| formula | symmetry | case | theory | remark | result |
|---|---|---|---|---|---|
| GeRh4TiZn2 | P4/mmm | Vac_Zn^{0} (site 1 of 2), 32-site supercell, all Δμ = 0 relative to the elemental phases | N12 | doubtful: it includes the strain energy of another functional's geometry | defect formation energy 1.2 eV |
| stannite Cu2HgGeTe4 | I-42m | (100) surface, 15.3 Å film | HSEsol+SOC | - | computed lowest direct band-gap energy E_dir 0.541 eV |
| A-site-ordered perovskite CaO12Pd3V4 | - | Ga_V, 1 of 8 replaced | PBEsol | - | substitutional energy 1.9 eV |
| CGeSiSn | Pmm2 | - | r2SCAN | - | ΔEf 0.5 eV per atom |
| Co4CuPt5 | P4/mmm | Fe_Co (site 2 of 2), 25% Fe doping | HSE12s | doubtful: it relaxed to a cell whose proportions differ from the given one's by over 8% | density of states within about 0.4 eV of the Fermi energy 0.287 states/eV per atom; spin polarization around the Fermi energy -28.89 %; net spin magnetisation per cell 12.26 μB; largest local spin magnetic moment μ_spin 3.617 μB |
| ZrBrCl | - | Se substituting for Cl in a sheet, 25% Se | LDA | doubtful | net spin magnetisation per cell 0.000 μB; largest local spin magnetic moment μ_spin 0.000 μB |
| Ti2As | P31m | Ta substituting for Ti (11-fold site), 1 in 18 | r2SCAN | - | density of states within about 0.4 eV of the Fermi energy 0.835 states/eV per atom |
| Mn2Cl2BrI | Cm | neutral Cl vacancy (site 2 of 2), 24-atom cell | DD-RSH-CAM | - | net spin magnetisation per cell 1 μB; largest local spin magnetic moment μ_spin 4.717 μB |
| CaO2 | Immm | (001) face, 6.8 Å thick layer | PET-OMat-S (machine-learned potential) | - | surface energy σ 0.7 J m-2 |
| CuPt6W | P4/mmm | Ni_Cu, 1 of 4 replaced | r2SCAN+rVV10 | - | substitutional energy 0.3 eV |
| Al4In3N8Sc | P3m1 | - | DD-RSH-CAM | - | computed largest gap near EF 2.229 eV; computed energy separation between the highest filled and lowest empty states 2.229 eV |
| IrLa3Pd2Sn3 | P-62m | (10-10) face, 6.5 Å thick layer | PBEsol | - | density of states within about 0.2 eV of the Fermi energy 0.771 states/eV per atom |
| CuGaOS | P2_1/c | (110) face, 8.9 Å thick layer | r2SCAN+rVV10 | - | surface energy σ 0.5 J m-2 |
| In5TiZr4 | P4/mmm | - | BEEF-vdW | - | computed bandgap energy 0.0 eV |
| Au3Ag2In | P-6m2 | neutral In-on-Ag antisite, 24-atom cell, from the pure elements | PET-OMAD-S (machine-learned potential) | - | defect formation energy 0.0 eV |
| Al2KNbO6 | C2/c | Vac_O^{0} (site 2 of 3), 40-site supercell, all Δμ = 0 relative to the elemental phases | vdW-DF2 | doubtful: it includes the strain energy of another functional's geometry | defect formation energy 6.5 eV |
| Pd4Ru3 | C2/m | - | PBEsol | - | density of states within about 0.4 eV of the Fermi energy 1.204 states/eV per atom; shear modulus (VRH average) 124.2 GPa; isotropic Young's modulus in the Voigt–Reuss–Hill (VRH) scheme 320.4 GPa; maximum phonon frequency at Γ (simulation cell) 237.9 cm-1; νH 0.290; longitudinal wave speed cL in a polycrystal 5.832 km/s |
| AlCY | Cmcm | - | r2SCAN+SOC | - | computed bandgap energy 0.0 eV |
| AuAg4In | Cmmm | (100) surface, 6.1 Å film | r2SCAN+SOC | doubtful | density of states within about 0.2 eV of the Fermi energy 0.295 states/eV per atom |
| C5Hf8N3 | R-3m | Vac_Hf^{0} (next to 4 C and 2 N), 32-site supercell | HSE06 | - | density of states within about 0.4 eV of the Fermi energy 0.105 states/eV per atom |
| La2PtSi2 | C2/m | Vac_Si^{0} (9-fold site), 30-site supercell | HSE06 | - | density of states within about 0.4 eV of the Fermi energy 0.512 states/eV per atom |
| CuGaN2Ti4 | P-6m2 | Mn_Cu, 1 of 4 replaced | r2SCAN | - | density of states within about 0.4 eV of the Fermi energy 0.516 states/eV per atom; spin polarization around the Fermi energy -1.83 %; net spin magnetisation per cell 3.443 μB; largest local spin magnetic moment μ_spin 3.913 μB |
| Cd2Mg2S3Te | P3m1 | P_Te, 1 of 4 replaced | r2SCAN | - | a-axis length 4.162 angstrom; cell parameter along the c axis 13.71 angstrom; average bond length at the dopant site (4 nearest neighbors) 2.498 angstrom; change in cell volume per atom -2.395 % |
| AgAu2Mg3Y3 | P-62m | - | HSEsol+SOC | - | computed bandgap energy 0.0 eV |
| AlGa4Y | Pmma | - | r2SCAN | - | b 4.083 angstrom; cell parameter along the c axis 8.843 angstrom |
| Al7GaN4P4 | P1 | - | r2SCAN0 | doubtful: it includes the strain energy of another functional's geometry | ΔH_mix relative to Ga2NP (Cm) and Al2NP (Cm) 18.87 meV atom⁻¹ |
| Al3As2P | I-4m2 | Zn_Al (next to 2 As and 2 P), 1 of 15 replaced | HSE06 | - | computed largest gap near EF 1.997 eV; computed energy separation between the highest filled and lowest empty states 0.000 eV |
| Mg5Rh4Pt | P4/mmm | - | r2SCAN+SOC | - | density of states within about 0.2 eV of the Fermi energy 0.455 states/eV per atom |
| Ag3Cu2 | P4/mmm | (101) face, 11.1 Å thick layer | r2SCAN | - | density of states within about 0.2 eV of the Fermi energy 0.281 states/eV per atom |
| Ag2Pd5Sc | - | film with its surfaces parallel to the (100) planes, approximately 8 Å in thickness, {110}-oriented with respect to the parent tetragonal axes | r2SCAN | - | density of states within about 0.2 eV of the Fermi energy 0.469 states/eV per atom |
| As2GaIn3Sb2 | Amm2 | - | MS2 | - | ΔEf -0.1 eV per atom |
| Cd4S3Se | R3m | Al substituting for Cd (site 1 of 8), 1 in 24 | r2SCAN | - | a-axis length 4.198 angstrom; cell parameter along the c axis 82.14 angstrom; average bond length at the dopant site (4 nearest neighbors) 2.305 angstrom; change in cell volume per atom -0.355 % |